Calculated properties

Q: What does r2SCAN+rVV10 give for Y2SnSe (space group I4_1/amd)?
A: The incompressibility is 68 GPa.

Q: What does the study of doping limits (r2SCAN, against HSE06's band edges) give for PbSnTeSe (space group R3m)?
A: The E_C − E_F at the n-type doping limit is 0.18 eV and the lowest Fermi level attainable by p-type doping, referenced to the VBM is -0.44 eV.

Task: estimate the DFT (r2SCAN) result for SrAlSiN3 (space group Cc).
Answer: electronic contribution to the dielectric constant from r2SCAN 4.56

Task: estimate the DFT (r2SCAN) result for CaNiGa2 (space group Cmcm).
Answer: incompressibility 67 GPa